Simulation summary

r2SCAN run on CRh3Sc (Pm-3m), (100) face, ScRh-terminated, with Rh2C beneath finished: WF = 4.0 eV
r2SCAN+rVV10 run on La5Sb3 (P63/mcm), (10-11) surface, ending in half a plane of La over Sb, La, LaSb, La, Sb, 2 La and Sb finished: WF = 2.9 eV